Relaxed structures from a DFT study of N on O's site next to Si on Y's site in Y2O3 (Ia-3)

They can include metastable forms and reference structures, such as a clean host or a free molecule. Learned potentials proposed many of the starting structures, and made any amorphous part.

A periodic cell (NO95SiY63, charge +1, net moment 1 μB), relaxed in HSE06:
160
Lattice="0 -10.5872 -10.5872 10.5872 0 10.5872 -10.5872 -10.5872 0" pbc="T T T"
O -1.581 -11.855 -9.426
O -4.127 -14.28 -9.322
O -6.564 -17.028 -8.964
Y -7.932 -18.581 -8.032
Y -4.95 -15.865 -7.945
Y -2.637 -13.232 -7.941
Y -0.329 -10.589 -7.941
O -6.077 -20.065 -6.874
O -6.565 -14.713 -6.9
O -4.02 -11.746 -6.9
O 1.342 -9.446 -6.899
O -4.164 -17.483 -6.563
O -1.148 -12.187 -6.566
O -8.94 -17.175 -6.477
O -3.687 -14.608 -6.452
O -1.573 -9.321 -6.454
Y -5.296 -13.228 -5.641
Y 0.034 -7.949 -5.639
Y -2.647 -16.215 -5.286
Y -7.933 -15.54 -5.302
Y -2.645 -10.927 -5.296
Y 2.665 -10.344 -5.308
Y -5.237 -18.553 -4.96
Y 0.001 -13.227 -4.941
O -6.874 -17.182 -4.178
O -3.671 -19.894 -4.12
O -1.604 -14.612 -4.136
O 1.558 -11.841 -4.085
O -3.691 -9.318 -4.118
O -1.164 -17.479 -4.019
O -6.455 -14.281 -4.016
O -4.148 -12.185 -4.021
O 1.168 -8.996 -4.025
O -1.152 -6.904 -4.029
O 4.044 -9.435 -3.786
O -4.04 -17.065 -3.703
O -9.313 -14.717 -3.689
O 1.271 -14.721 -3.692
O -1.284 -11.743 -3.691
Y -2.643 -13.232 -2.663
Y 5.639 -10.592 -2.65
Y 2.648 -7.953 -2.67
Y -2.644 -18.524 -2.63
Y -5.645 -15.881 -2.647
Y -0.341 -15.877 -2.644
Y -7.943 -13.231 -2.634
Y 2.644 -13.233 -2.647
Y -4.95 -10.581 -2.642
Y 0.34 -10.587 -2.639
Y -2.641 -7.938 -2.645
Y -0.339 -5.297 -2.648
O -1.281 -20.014 -1.605
O 1.269 -17.04 -1.597
O -4.035 -14.702 -1.597
O 4.022 -11.734 -1.616
O -1.289 -9.445 -1.577
O 1.277 -6.464 -1.613
O -6.558 -11.741 -1.522
O -1.166 -14.279 -1.266
O -9.432 -12.183 -1.278
O 1.159 -12.2 -1.256
O 6.443 -8.989 -1.273
O 4.136 -6.898 -1.284
O -1.154 -3.69 -1.27
O -1.607 -17.144 -1.152
O 3.689 -14.605 -1.152
O -3.668 -11.859 -1.18
O 6.898 -11.857 -1.173
O 1.605 -9.317 -1.161
O -4.129 -8.995 -1.223
O -1.597 -6.567 -1.16
O -6.881 -14.585 -1.128
Y -0.006 -18.531 -0.351
Y -5.244 -13.197 -0.344
Y 5.295 -13.234 -0.348
Y -0.004 -7.943 -0.342
Y 2.646 -16.221 -0.001
Y -2.654 -15.539 -0.005
Y -7.963 -10.855 -0.01
Y 2.642 -10.936 0.003
Y -2.664 -10.257 -0.005
Y 7.942 -10.247 0.002
Y 2.654 -5.638 0.003
Y -2.639 -4.954 0.002
Y -0.004 -13.234 0.347
Y -5.341 -7.929 0.33
Y 5.291 -7.946 0.346
Y 0.023 -2.649 0.345
O -7.023 -9.165 0.946
O 1.586 -14.619 1.159
O -1.627 -11.854 1.156
O 3.687 -9.322 1.161
O -3.685 -6.6 1.166
O 6.903 -6.565 1.158
O 1.634 -4.011 1.175
O 1.174 -17.514 1.277
O -4.176 -14.268 1.27
O 4.128 -12.197 1.267
O -1.236 -8.986 1.278
O 9.439 -8.987 1.273
O 1.151 -6.903 1.268
O -1.302 -14.708 1.623
N -6.041 -11.676 1.618
O 1.25 -11.745 1.614
O 6.568 -9.429 1.606
O 4.025 -6.465 1.599
O -1.262 -4.136 1.601
O 1.317 -1.154 1.596
O -4.187 -9.544 1.794
Y -2.672 -13.24 2.607
Y 2.642 -13.231 2.646
Y 4.946 -10.588 2.646
Y 2.645 -7.944 2.646
Y 7.951 -7.943 2.649
Y 0.354 -5.287 2.64
Y 5.634 -5.307 2.65
Y 0.354 -15.893 2.652
Y -0.37 -10.584 2.65
Si -5.23 -10.513 2.692
Y -2.653 -7.915 2.684
Y 2.636 -2.603 2.741
O -4.226 -11.525 3.591
O 1.254 -9.431 3.684
O -1.289 -6.453 3.687
O 9.331 -6.455 3.691
O 4.021 -4.167 3.665
O 1.147 -14.281 4.022
O -1.247 -12.186 4.017
O 4.132 -8.981 4.027
O 6.462 -6.892 4.029
O 1.149 -3.686 4.02
O 3.684 -11.856 4.131
O -1.617 -9.311 4.146
O 1.596 -6.562 4.135
O 6.899 -3.975 4.123
O 3.476 -1.542 4.43
Y 0.002 -7.935 4.953
Y 5.232 -2.663 4.98
Y -2.657 -10.911 5.313
Y 2.643 -10.24 5.29
Y 7.949 -5.634 5.288
Y 2.645 -4.952 5.294
Y -0.009 -13.237 5.632
Y 5.295 -7.94 5.641
O 1.6 -11.86 6.448
O 3.687 -6.573 6.451
O 8.989 -4.023 6.451
O 6.458 -1.593 6.529
O 1.158 -8.978 6.557
O 4.147 -3.721 6.581
O -1.284 -11.736 6.879
O 4.02 -9.438 6.91
O 6.573 -6.454 6.899
Y 0.335 -10.589 7.927
Y 2.643 -7.938 7.937
Y 4.958 -5.298 7.945
Y 7.943 -2.654 7.939
O 6.57 -4.135 8.984
O 4.137 -6.885 9.315
O 1.565 -9.328 9.397

A periodic cell (NO95SiY63), relaxed in HSE06:
160
Lattice="0 -10.5872 -10.5872 10.5872 0 10.5872 -10.5872 -10.5872 0" pbc="T T T"
O -1.592 -11.855 -9.426
O -4.129 -14.277 -9.323
O -6.561 -16.995 -8.952
Y -7.927 -18.576 -8.032
Y -4.949 -15.862 -7.944
Y -2.636 -13.229 -7.941
Y -0.329 -10.593 -7.942
O -6.155 -20.143 -6.968
O -6.563 -14.706 -6.894
O -4.024 -11.746 -6.899
O 1.325 -9.434 -6.902
O -4.181 -17.494 -6.563
O -1.157 -12.187 -6.565
O -8.948 -17.163 -6.467
O -1.579 -9.32 -6.45
O -3.686 -14.609 -6.448
Y -5.298 -13.228 -5.638
Y 0.033 -7.946 -5.642
Y -2.646 -16.22 -5.289
Y -7.934 -15.535 -5.294
Y -2.645 -10.93 -5.291
Y 2.668 -10.347 -5.336
Y -5.24 -18.547 -4.95
Y 0.006 -13.231 -4.951
O -6.876 -17.181 -4.176
O -3.674 -19.897 -4.126
O -1.607 -14.617 -4.137
O 1.547 -11.833 -4.085
O -3.691 -9.315 -4.124
O -1.165 -17.482 -4.026
O -6.451 -14.282 -4.012
O -4.146 -12.187 -4.023
O 1.166 -8.992 -4.027
O -1.154 -6.902 -4.027
O 4.042 -9.437 -3.8
O -4.043 -17.073 -3.707
O -9.315 -14.716 -3.687
O 1.271 -14.715 -3.688
O -1.291 -11.745 -3.687
Y 2.643 -13.227 -2.659
Y 5.638 -10.594 -2.657
Y 2.645 -7.952 -2.674
Y -2.636 -18.53 -2.63
Y -5.637 -15.864 -2.629
Y -0.34 -15.879 -2.645
Y -7.935 -13.22 -2.616
Y -2.657 -13.241 -2.65
Y -4.954 -10.589 -2.644
Y 0.334 -10.587 -2.643
Y -2.647 -7.939 -2.645
Y -0.34 -5.293 -2.647
O -1.287 -20.023 -1.605
O 1.273 -17.038 -1.598
O -4.024 -14.718 -1.599
O -6.556 -11.737 -1.564
O 4.021 -11.728 -1.617
O -1.295 -9.44 -1.578
O 1.274 -6.466 -1.615
O -1.16 -14.281 -1.268
O -9.42 -12.193 -1.265
O 1.159 -12.195 -1.257
O 6.44 -8.991 -1.279
O 4.134 -6.899 -1.285
O -1.156 -3.689 -1.267
O -1.598 -17.155 -1.161
O 3.684 -14.596 -1.153
O -3.68 -11.861 -1.167
O 6.894 -11.856 -1.176
O 1.601 -9.316 -1.161
O -4.139 -8.988 -1.236
O -1.6 -6.565 -1.158
O -6.88 -14.58 -1.111
Y 5.291 -13.235 -0.351
Y 0.014 -18.543 -0.35
Y -5.284 -13.143 -0.253
Y -0.012 -7.944 -0.341
Y 2.647 -16.224 0.002
Y -2.653 -15.542 -0.009
Y 2.638 -10.937 0
Y -2.689 -10.258 -0.002
Y 7.942 -10.248 0.001
Y 2.651 -5.636 0.004
Y -2.638 -4.952 0.005
Y -7.88 -10.859 0.063
Y -0.005 -13.235 0.347
Y -5.356 -7.928 0.325
Y 5.29 -7.948 0.343
Y 0.038 -2.64 0.352
O -7.147 -8.999 0.835
O 1.593 -14.61 1.159
O -1.626 -11.853 1.15
O 3.684 -9.324 1.159
O -3.686 -6.604 1.173
O 6.907 -6.584 1.15
O 1.633 -4.015 1.171
O 1.153 -17.486 1.283
O -4.135 -14.312 1.262
O 4.128 -12.195 1.266
O -1.252 -8.987 1.28
O 9.438 -8.991 1.272
O 1.15 -6.907 1.266
O -1.291 -14.702 1.621
N -6.153 -11.768 1.552
O 1.25 -11.741 1.614
O 6.565 -9.435 1.604
O 4.026 -6.47 1.595
O -1.266 -4.134 1.605
O 1.297 -1.153 1.61
O -4.244 -9.611 1.737
Y -2.69 -13.235 2.599
Y 2.642 -13.231 2.647
Si -5.32 -10.653 2.59
Y -0.377 -10.588 2.646
Y 4.944 -10.587 2.647
Y 2.641 -7.941 2.644
Y 7.953 -7.948 2.646
Y 0.357 -5.274 2.644
Y 5.643 -5.311 2.645
Y 0.351 -15.885 2.653
Y -2.685 -7.944 2.686
Y 2.724 -2.564 2.687
O -4.232 -11.542 3.581
O 1.25 -9.433 3.677
O -1.306 -6.468 3.676
O 9.328 -6.454 3.69
O 4.037 -4.188 3.671
O 1.152 -14.269 4.026
O -1.246 -12.189 4.013
O 4.13 -8.979 4.023
O 6.466 -6.898 4.026
O 1.146 -3.698 4.021
O 3.685 -11.853 4.132
O -1.625 -9.32 4.141
O 1.591 -6.567 4.132
O 6.909 -3.982 4.121
O 3.448 -1.576 4.468
Y -0.002 -7.94 4.945
Y 5.234 -2.662 4.963
Y -2.675 -10.921 5.295
Y 2.639 -10.236 5.292
Y 7.949 -5.634 5.286
Y 2.643 -4.939 5.279
Y -0.009 -13.23 5.636
Y 5.29 -7.936 5.641
O 1.602 -11.859 6.45
O 3.685 -6.571 6.445
O 1.16 -8.977 6.547
O 8.988 -4.023 6.453
O 6.454 -1.598 6.529
O 4.146 -3.715 6.579
O -1.288 -11.737 6.876
O 4.023 -9.435 6.901
O 6.572 -6.451 6.894
Y 0.351 -10.593 7.945
Y 2.644 -7.948 7.95
Y 4.954 -5.292 7.936
Y 7.946 -2.65 7.938
O 6.57 -4.133 8.986
O 4.147 -6.862 9.304
O 1.552 -9.331 9.37

A periodic cell (NO95SiY63, charge -2), relaxed in HSE06:
160
Lattice="0 -10.5872 -10.5872 10.5872 0 10.5872 -10.5872 -10.5872 0" pbc="T T T"
O -1.577 -11.894 -9.456
O -4.143 -14.295 -9.313
O -6.564 -17.045 -8.968
Y -2.626 -13.286 -7.964
Y -0.303 -10.617 -7.953
Y -7.933 -18.529 -7.943
Y -4.946 -15.889 -7.942
O -4.021 -11.9 -6.97
O -6.564 -14.726 -6.9
O 1.319 -9.446 -6.913
O -6.435 -19.571 -6.563
O -4.134 -17.503 -6.567
O -1.2 -12.181 -6.586
O -8.968 -17.147 -6.452
O -3.684 -14.652 -6.458
O -1.457 -9.354 -6.432
Y -5.293 -13.246 -5.656
Y 0.025 -7.938 -5.641
Y -2.753 -10.866 -5.453
Y -2.644 -16.231 -5.293
Y -7.938 -15.53 -5.293
Y 2.656 -10.243 -5.291
Y -5.291 -18.527 -4.947
Y -0.043 -13.192 -4.946
O -4.011 -9.047 -4.352
O -3.684 -19.904 -4.157
O -6.9 -17.152 -4.133
O -1.644 -14.583 -4.134
O -4.17 -12.094 -4.062
O 1.579 -11.83 -4.137
O -1.156 -17.455 -4.025
O -6.435 -14.284 -4.021
O 1.182 -8.973 -4.023
O -1.143 -6.931 -4.021
O -4.028 -17.038 -3.695
O -9.303 -14.734 -3.681
O 1.21 -14.65 -3.669
O -1.321 -11.686 -3.712
O 4.031 -9.426 -3.692
Y -2.638 -18.526 -2.659
Y -7.926 -13.224 -2.653
Y -2.674 -13.18 -2.666
Y 0.318 -10.564 -2.655
Y 5.645 -10.588 -2.656
Y -5.043 -10.533 -2.671
Y -2.741 -7.85 -2.672
Y -0.347 -5.304 -2.653
Y -5.643 -15.885 -2.64
Y -0.36 -15.856 -2.632
Y 2.629 -13.212 -2.634
Y 2.65 -7.946 -2.64
O -1.268 -19.998 -1.631
O -4.029 -14.72 -1.6
O -6.538 -11.808 -1.552
O 4.015 -11.712 -1.595
O -1.297 -9.403 -1.624
O 1.271 -6.454 -1.606
O 1.217 -17.012 -1.54
O -1.193 -14.253 -1.262
O -9.412 -12.204 -1.274
O 1.135 -12.163 -1.26
O -4.149 -8.978 -1.299
O 6.453 -8.968 -1.318
O 4.142 -6.912 -1.268
O -1.16 -3.698 -1.289
O -1.647 -17.145 -1.152
O -6.9 -14.632 -1.158
O -3.703 -11.851 -1.159
O 6.897 -11.85 -1.189
O 1.599 -9.308 -1.155
O -1.61 -6.567 -1.162
O 3.658 -14.585 -1.143
Y -0.011 -18.521 -0.329
Y -5.295 -13.247 -0.335
Y 5.279 -13.219 -0.337
Y -0.006 -7.935 -0.346
Y 2.635 -16.216 0.005
Y -2.664 -15.547 0.022
Y -7.934 -10.934 -0.012
Y 2.658 -10.911 0.036
Y 7.969 -10.272 -0.047
Y -2.652 -10.236 -0.027
Y 2.655 -5.665 0.015
Y -2.672 -4.949 -0.03
Y 5.312 -7.96 0.347
Y -5.302 -7.938 0.346
Y 0.016 -2.673 0.326
Y -0.006 -13.227 0.35
O 1.587 -14.604 1.176
O -1.617 -11.855 1.164
O -6.889 -9.324 1.162
O 3.704 -9.301 1.199
O -3.691 -6.573 1.153
O 6.9 -6.594 1.248
O 1.623 -4.036 1.159
O 1.151 -17.488 1.299
O -4.154 -14.315 1.305
O -6.44 -12.197 1.29
O 4.117 -12.191 1.278
O -1.159 -8.985 1.265
O 9.44 -9.034 1.28
O 1.173 -6.903 1.275
O 6.585 -9.482 1.448
O -1.28 -14.723 1.607
O 1.261 -11.74 1.612
O -4.019 -9.437 1.595
O 4.049 -6.441 1.606
O -1.259 -4.174 1.563
O 1.292 -1.183 1.591
Y -5.634 -10.592 2.646
Y -2.643 -7.943 2.642
Y 0.356 -5.305 2.642
Y 0.327 -15.889 2.662
Y -2.648 -13.244 2.654
Y 2.658 -13.203 2.657
Y -0.334 -10.571 2.654
Y 5.044 -10.532 2.716
Y 7.927 -8.091 2.694
Y 2.728 -7.924 2.748
Y 5.638 -5.336 2.7
Y 2.653 -2.661 2.652
O -4.017 -11.757 3.685
O 1.293 -9.409 3.691
O 9.294 -6.486 3.695
O -1.281 -6.449 3.678
O 4.024 -4.142 3.693
O 1.158 -14.282 4.032
O -1.155 -12.193 4.021
O 1.117 -3.647 4.013
O -1.6 -9.316 4.132
O 1.577 -6.525 4.139
O 6.897 -4.063 4.145
O 3.694 -1.271 4.138
O 3.704 -11.856 4.158
N 4.276 -8.852 4.22
O 6.408 -7.022 4.234
Si 5.911 -8.616 4.678
Y 0.018 -7.931 4.947
Y 5.287 -2.656 4.947
Y -2.635 -10.938 5.296
Y 2.617 -4.927 5.341
Y 2.717 -10.191 5.354
Y 7.931 -5.648 5.36
Y 0.015 -13.224 5.646
O 9.018 -4.018 6.44
O 1.594 -11.874 6.455
O 6.461 -1.603 6.547
O 1.102 -8.961 6.569
O 4.118 -3.61 6.564
O 3.416 -6.356 6.686
O -1.273 -11.741 6.907
O 6.76 -6.154 7.125
O 3.745 -9.676 7.203
Y 0.371 -10.572 7.934
Y 2.662 -7.923 7.934
Y 4.911 -5.314 7.915
Y 7.919 -2.673 7.929
O 6.536 -4.062 9.037
O 4.133 -6.893 9.369
O 1.55 -9.321 9.496

A periodic cell (NO95SiY63, charge +1, net moment 1 μB), relaxed in DD-r2SCAN (26.7% exact exchange):
160
Lattice="0 -10.5661 -10.5661 10.5661 0 10.5661 -10.5661 -10.5661 0" pbc="T T T"
O -1.579 -11.83 -9.408
O -4.119 -14.249 -9.303
O -6.551 -16.992 -8.944
Y -7.913 -18.544 -8.011
Y -4.943 -15.831 -7.929
Y -2.632 -13.204 -7.925
Y -0.327 -10.567 -7.925
O -6.063 -20.028 -6.862
O -6.553 -14.682 -6.886
O -4.014 -11.721 -6.886
O 1.338 -9.427 -6.886
O -4.158 -17.448 -6.552
O -1.147 -12.161 -6.553
O -8.922 -17.141 -6.464
O -3.681 -14.578 -6.438
O -1.572 -9.302 -6.44
Y -5.287 -13.201 -5.628
Y 0.032 -7.932 -5.626
Y -2.644 -16.181 -5.275
Y -7.919 -15.51 -5.291
Y -2.642 -10.903 -5.285
Y 2.658 -10.324 -5.297
Y -5.232 -18.518 -4.956
Y -0.001 -13.199 -4.933
O -6.862 -17.148 -4.17
O -3.667 -19.854 -4.113
O -1.603 -14.582 -4.127
O 1.554 -11.816 -4.077
O -3.685 -9.299 -4.109
O -1.164 -17.443 -4.011
O -6.444 -14.251 -4.008
O -4.142 -12.16 -4.012
O 1.165 -8.978 -4.018
O -1.151 -6.891 -4.02
O 4.034 -9.416 -3.777
O -4.034 -17.031 -3.697
O -9.295 -14.686 -3.681
O 1.267 -14.69 -3.684
O -1.283 -11.719 -3.683
Y -2.639 -13.205 -2.657
Y 2.642 -7.937 -2.663
Y -2.641 -18.485 -2.625
Y -5.633 -15.849 -2.643
Y -0.341 -15.844 -2.639
Y -7.929 -13.203 -2.629
Y 2.637 -13.206 -2.642
Y -4.943 -10.56 -2.636
Y 0.334 -10.565 -2.633
Y 5.624 -10.569 -2.645
Y -2.637 -7.922 -2.638
Y -0.338 -5.285 -2.643
O -1.28 -19.973 -1.602
O 1.265 -17.004 -1.594
O -4.029 -14.673 -1.594
O 4.012 -11.71 -1.612
O -1.289 -9.426 -1.572
O 1.273 -6.45 -1.61
O -6.546 -11.717 -1.519
O -1.166 -14.249 -1.263
O -9.413 -12.157 -1.274
O 1.154 -12.174 -1.253
O 6.429 -8.97 -1.271
O 4.126 -6.884 -1.281
O -1.152 -3.681 -1.267
O -3.663 -11.835 -1.176
O 6.883 -11.832 -1.17
O 1.6 -9.298 -1.158
O -4.123 -8.976 -1.219
O -1.595 -6.553 -1.157
O -1.606 -17.109 -1.15
O -6.868 -14.555 -1.126
O 3.68 -14.575 -1.149
Y -0.007 -18.493 -0.348
Y -5.237 -13.171 -0.341
Y 5.282 -13.207 -0.345
Y -0.006 -7.927 -0.339
Y 2.639 -16.187 0
Y -2.65 -15.508 -0.004
Y 2.634 -10.912 0.004
Y -7.948 -10.829 -0.009
Y -2.664 -10.237 -0.002
Y 7.924 -10.228 0.002
Y 2.647 -5.625 0.003
Y -2.635 -4.944 0.002
Y -0.007 -13.206 0.346
Y -5.331 -7.912 0.33
Y 5.279 -7.93 0.344
Y 0.022 -2.643 0.343
O -7.01 -9.143 0.945
O 1.582 -14.589 1.156
O -1.627 -11.829 1.156
O 3.677 -9.303 1.159
O -3.678 -6.585 1.164
O 6.888 -6.551 1.157
O 1.632 -4.001 1.174
O 1.171 -17.478 1.275
O -4.17 -14.239 1.269
O 4.118 -12.171 1.265
O -1.235 -8.967 1.276
O 9.419 -8.968 1.271
O 1.147 -6.888 1.266
O -1.301 -14.677 1.621
N -6.023 -11.65 1.62
O 1.245 -11.72 1.612
O 6.553 -9.41 1.603
O 4.016 -6.452 1.597
O -1.26 -4.127 1.598
O 1.313 -1.15 1.594
O -4.183 -9.525 1.796
Y 0.35 -15.861 2.646
Y -2.67 -13.211 2.604
Y 2.635 -13.204 2.641
Y -0.369 -10.562 2.646
Y 4.936 -10.566 2.641
Y 2.638 -7.927 2.642
Y 7.933 -7.927 2.644
Y 0.35 -5.276 2.636
Y 5.62 -5.297 2.645
Si -5.215 -10.49 2.691
Y -2.649 -7.898 2.678
Y 2.631 -2.598 2.734
O -4.22 -11.498 3.584
O 1.249 -9.41 3.677
O -1.287 -6.438 3.68
O 9.311 -6.442 3.684
O 4.013 -4.157 3.658
O 1.143 -14.252 4.014
O -1.246 -12.161 4.01
O 4.123 -8.962 4.019
O 6.448 -6.879 4.022
O 1.146 -3.677 4.012
O 3.675 -11.831 4.123
O -1.617 -9.292 4.137
O 1.592 -6.548 4.128
O 6.884 -3.966 4.117
O 3.471 -1.537 4.421
Y 0 -7.918 4.945
Y 5.223 -2.656 4.972
Y -2.654 -10.887 5.302
Y 2.636 -10.22 5.28
Y 7.932 -5.62 5.279
Y 2.639 -4.942 5.283
Y -0.01 -13.209 5.619
Y 5.282 -7.923 5.629
O 1.595 -11.835 6.436
O 3.678 -6.558 6.439
O 8.969 -4.015 6.439
O 1.154 -8.959 6.544
O 6.444 -1.589 6.516
O 4.137 -3.712 6.568
O -1.283 -11.712 6.866
O 4.01 -9.419 6.897
O 6.558 -6.441 6.886
Y 0.33 -10.566 7.912
Y 2.636 -7.921 7.923
Y 4.948 -5.287 7.93
Y 7.926 -2.647 7.923
O 6.556 -4.126 8.966
O 4.127 -6.87 9.297
O 1.56 -9.309 9.378

A periodic cell (NO95SiY63), relaxed in DD-r2SCAN (26.7% exact exchange):
160
Lattice="0 -10.5661 -10.5661 10.5661 0 10.5661 -10.5661 -10.5661 0" pbc="T T T"
O -1.589 -11.832 -9.407
O -4.12 -14.247 -9.303
O -6.547 -16.961 -8.931
Y -7.909 -18.539 -8.01
Y -4.94 -15.829 -7.927
Y -2.631 -13.202 -7.924
Y -0.326 -10.571 -7.925
O -6.136 -20.101 -6.95
O -6.55 -14.676 -6.879
O -4.017 -11.722 -6.884
O 1.321 -9.415 -6.887
O -4.173 -17.458 -6.551
O -1.155 -12.162 -6.55
O -8.929 -17.13 -6.453
O -3.679 -14.58 -6.434
O -1.576 -9.302 -6.436
Y -5.287 -13.201 -5.623
Y 0.032 -7.929 -5.627
Y -2.643 -16.187 -5.277
Y -7.919 -15.505 -5.283
Y -2.64 -10.906 -5.279
Y 2.66 -10.327 -5.322
Y -5.235 -18.517 -4.949
Y 0.006 -13.204 -4.941
O -6.863 -17.149 -4.168
O -3.669 -19.858 -4.119
O -1.605 -14.588 -4.127
O 1.543 -11.809 -4.074
O -3.683 -9.296 -4.113
O -1.164 -17.447 -4.017
O -6.438 -14.254 -4.004
O -4.138 -12.163 -4.014
O 1.163 -8.975 -4.018
O -1.152 -6.888 -4.017
O 4.033 -9.42 -3.789
O -4.037 -17.04 -3.7
O -9.297 -14.687 -3.679
O 1.268 -14.686 -3.679
O -1.289 -11.722 -3.677
Y 2.638 -13.2 -2.653
Y 5.624 -10.572 -2.651
Y 2.64 -7.937 -2.667
Y -2.633 -18.492 -2.625
Y -5.624 -15.835 -2.625
Y -0.337 -15.848 -2.639
Y -7.919 -13.194 -2.61
Y -2.652 -13.215 -2.643
Y -4.946 -10.568 -2.636
Y 0.329 -10.566 -2.635
Y -2.642 -7.923 -2.638
Y -0.338 -5.283 -2.64
O -1.285 -19.983 -1.601
O 1.271 -17.005 -1.593
O -4.018 -14.688 -1.594
O -6.543 -11.714 -1.56
O 4.012 -11.704 -1.613
O -1.294 -9.421 -1.572
O 1.271 -6.453 -1.61
O -1.158 -14.252 -1.264
O -9.4 -12.168 -1.26
O 1.156 -12.171 -1.253
O 6.427 -8.973 -1.275
O 4.125 -6.887 -1.282
O -1.153 -3.681 -1.263
O -1.596 -17.121 -1.158
O -3.672 -11.837 -1.163
O 6.88 -11.832 -1.172
O 1.598 -9.297 -1.156
O -4.132 -8.969 -1.231
O -1.597 -6.552 -1.155
O -6.866 -14.552 -1.108
O 3.675 -14.567 -1.15
Y 0.014 -18.506 -0.345
Y 5.28 -13.208 -0.347
Y -5.274 -13.119 -0.25
Y -0.013 -7.929 -0.336
Y 2.641 -16.191 0.005
Y -2.647 -15.513 -0.007
Y 2.632 -10.913 0.002
Y -2.687 -10.238 0.002
Y 7.926 -10.229 0.002
Y 2.646 -5.624 0.005
Y -2.633 -4.944 0.007
Y -7.865 -10.835 0.063
Y -0.007 -13.208 0.346
Y -5.344 -7.911 0.327
Y 5.279 -7.933 0.341
Y 0.037 -2.635 0.351
O -7.134 -8.978 0.835
O 6.893 -6.571 1.149
O 1.59 -14.581 1.158
O -1.625 -11.828 1.15
O 3.676 -9.305 1.159
O -3.678 -6.59 1.171
O 1.633 -4.006 1.171
O 1.151 -17.452 1.283
O -4.128 -14.285 1.261
O 4.12 -12.171 1.264
O -1.249 -8.968 1.278
O 9.418 -8.973 1.27
O 1.147 -6.892 1.265
O -1.29 -14.671 1.62
N -6.133 -11.736 1.557
O 1.247 -11.718 1.612
O 6.551 -9.416 1.603
O 4.018 -6.457 1.594
O -1.263 -4.125 1.603
O 1.294 -1.15 1.608
O -4.237 -9.589 1.742
Y 0.347 -15.853 2.648
Y -2.688 -13.205 2.596
Y 2.636 -13.205 2.643
Si -5.304 -10.627 2.59
Y -0.374 -10.567 2.642
Y 4.935 -10.566 2.643
Y 2.636 -7.925 2.641
Y 7.937 -7.932 2.643
Y 0.354 -5.264 2.641
Y 5.63 -5.302 2.641
Y -2.681 -7.93 2.68
Y 2.718 -2.561 2.683
O -4.224 -11.512 3.577
O 1.247 -9.414 3.671
O -1.302 -6.455 3.669
O 9.309 -6.442 3.684
O 4.029 -4.179 3.664
O 1.15 -14.241 4.019
O -1.244 -12.165 4.006
O 4.121 -8.961 4.016
O 6.453 -6.885 4.02
O 1.145 -3.688 4.013
O 3.676 -11.829 4.125
O -1.623 -9.301 4.134
O 1.589 -6.553 4.126
O 6.894 -3.973 4.114
O 3.44 -1.573 4.464
Y -0.003 -7.923 4.938
Y 5.226 -2.655 4.955
Y -2.67 -10.897 5.285
Y 2.634 -10.217 5.283
Y 7.933 -5.621 5.277
Y 2.639 -4.93 5.27
Y -0.009 -13.203 5.624
Y 5.279 -7.92 5.63
O 1.599 -11.836 6.437
O 3.677 -6.557 6.434
O 8.969 -4.015 6.441
O 1.157 -8.959 6.536
O 6.441 -1.595 6.518
O 4.139 -3.707 6.567
O -1.286 -11.714 6.863
O 4.015 -9.416 6.888
O 6.558 -6.438 6.882
Y 0.347 -10.572 7.93
Y 2.64 -7.933 7.937
Y 4.945 -5.281 7.922
Y 7.929 -2.645 7.924
O 6.557 -4.125 8.969
O 4.139 -6.848 9.287
O 1.55 -9.314 9.354
